First-principles data

r2SCAN+rVV10 gives orthorhombic Ce2Te5 (space group Cmcm, No. 63) a formation energy of -1.3 eV per atom.
r²SCAN predicts that orthorhombic ErPdAl (space group Pnma, No. 62) has a formation energy of -0.9 eV per atom.
r²SCAN predicts that monoclinic SrTiGeO5 (space group P2_1/c, No. 14) has a formation energy of -2.9 eV per atom.
GGA-PBEsol gives Nb3Se4 (space group P63/m) a formation energy of -0.9 eV per atom.